DFT results

methylated amorphous SiO2 (a model of SiOCH), with 2.8 Si-CH3 and 1.4 OH per nm², dimethylamine adsorbed on a full inhibitor layer of (dimethylamino)trimethylsilane (bound by SiMe3(NMe2) + H* → SiC3H9* + C2H7N; 0.7 per nm²), 1.45 nm² cell by r²SCAN+rVV10 (remark: one patch of a glass that a learned potential made; the slab may have a lower form) -> minimum adsorbate–surface H–H distance 2.19 Å, net charge of the adsorbed molecule by Bader charge analysis 0.01 e
clean Cu(100) surface, reaction MoCl5 → MoCl4* + Cl* at a full inhibitor layer of butanethiol (bound by BuSH → C4H9S* + ½ H2; 5.9 per nm²), 1.01 nm² periodic slab model by rev-vdW-DF2//r²SCAN+rVV10 (remark: not checked against measurements; an unconfirmed saddle; the adsorbed precursor is ionized, so this holds only at about one per cell) -> Ea from the adsorbed state 2.23 eV
clean Ru(0001) surface, reaction TiBr4 → TiBr4* (between the inhibitors) at a full inhibitor layer of butanethiol (bound by BuSH → C4H9S* + ½ H2; 5.7 per nm²), less one molecule per cell,, 1.57 nm² surface unit cell, gas-phase pressure of 10 Pa by transition-state theory on rev-vdW-DF2//r²SCAN+rVV10 (remark: not checked against measurements; from a constrained structure, not a true saddle; the adsorbed precursor is ionized, so this holds only at about one per cell; the inhibitors move aside, over an unknown barrier; the product can fall back, so it assumes a further step that takes 1 s; the top may be a constrained point on the way into the layer; with estimated vibrations) -> log₁₀ of the net reaction rate per surface site (s⁻¹) at 250 °C, side reactions ignored -7.1, log₁₀ of the net reaction rate per surface site (s⁻¹) at 400 °C, side reactions ignored -5.7, log₁₀ of the net reaction rate per surface site (s⁻¹) at 550 °C, side reactions ignored -5.6
TiN(100) (clean surface), reaction TiCl4 → TiCl4* (between the inhibitors) at a full inhibitor layer of acetylacetone (enol) (bound by Hacac → C5H7O2* + ½ H2; 3.4 per nm²), less one molecule per cell,, 1.78 nm² surface unit cell, gas-phase pressure of 10 Pa by transition-state theory on r²SCAN+rVV10 (remark: not checked against measurements; from a constrained structure, not a true saddle; the adsorbed precursor is ionized, so this holds only at about one per cell; the top may be a constrained point on the way into the layer; with estimated vibrations) -> lg(A/s⁻¹) for the forward reaction of the adsorbed reactant, T = 250 °C 11.5, log10 of the surface reaction rate constant relative to the adsorbed state, k in s⁻¹, T = 250 °C 13.0